{"formula": "PtCu3", "sg": "Pm-3m", "case": "Ag substituting for Pt, 1 in 8", "xc": "PBEsol", "electronic DOS in a window of about ±0.4 eV centered on the Fermi energy [states/eV per atom]": 0.416}
{"formula": "AgAl", "sg": "R-3m", "xc": "HSE06", "electronic DOS in a window of about ±0.4 eV centered on the Fermi energy [states/eV per atom]": 0.231}
{"formula": "Fe3GeTe2", "sg": "P63/mmc", "case": "2D form, 1 monolayer", "xc": "HSE06+D3(BJ)", "magnetic moment [μB per atom]": 1.3}
{"formula": "CaNiO3", "sg": "R-3c", "case": "(11-20) surface, 10.6 Å film", "xc": "PBEsol", "electronic DOS in a window of about ±0.2 eV centered on the Fermi energy [states/eV per atom]": 0.631}
{"formula": "CaLa2Zn", "sg": "P4/mmm", "xc": "r2SCAN", "electronic DOS in a window of about ±0.4 eV centered on the Fermi energy [states/eV per atom]": 1.133}
{"formula": "K2H6CoP2O8", "sg": "C2/m", "case": "N-on-O substitution (N_O) (2-fold site), sublattice concentration 1/16", "xc": "PBEsol", "substitutional energy [eV]": 2.9}
{"formula": "Mg2Cd3Se2Te3", "sg": "Cm", "case": "neutral Mg vacancy (V_Mg) (next to 3 Se and 1 Te), supercell size: 30 atoms", "xc": "r2SCAN", "theoretical largest Eg near the Fermi energy [eV]": 1.778, "theoretical HOMO-LUMO gap [eV]": 0.000}
{"formula": "TbAg2Si2", "sg": "I4/mmm", "xc": "PBEsol", "electronic DOS in a window of about ±0.2 eV centered on the Fermi energy [states/eV per atom]": 1.821, "spin polarization near EF [%]": -87.80, "maximum atom-resolved spin moment [μ_B]": 5.846}
{"formula": "Nb2Rh2InSb (1 1 0) surface", "sg": "I-42d", "case": "thickness t = 6.5 Å", "xc": "WC", "work function φ [eV]": 4.0}
{"formula": "Pt5Al", "sg": "Cmmm", "case": "(010) surface, 17.5 Å film", "xc": "HSE06", "theoretical electronic band gap [eV]": 0.0}
{"formula": "HfWSi", "sg": "Pnma", "case": "Re-on-W substitution (Re_W), sublattice concentration 1/8", "xc": "LDA", "remark": "doubtful: it includes the strain energy of another functional's geometry", "substitutional energy [eV]": 0.0}
{"formula": "Ta2Te2Se", "sg": "C2/m", "xc": "r2SCAN+D3(BJ)", "atomic volume [Å³/atom]": 25}
{"formula": "Hf2Pt2AlSb", "sg": "I-42d", "xc": "PBE0", "theoretical electronic band gap [eV]": 2.0}
{"formula": "MoWPt4", "sg": "Pmmn", "xc": "mBEEF", "electronic DOS in a window of about ±0.4 eV centered on the Fermi energy [states/eV per atom]": 0.540}
{"formula": "Sc2Se3", "sg": "C2/c", "case": "neutral Se interstitial (Se_i), 30-atom simulation cell, Se-rich chemical potentials", "xc": "r2SCAN", "ΔEf [eV]": 1.4}
{"formula": "YPdSn", "sg": "P31m", "case": "neutral Sn vacancy, 27-atom cell", "xc": "optB88-vdW", "electronic DOS in a window of about ±0.4 eV centered on the Fermi energy [states/eV per atom]": 0.506}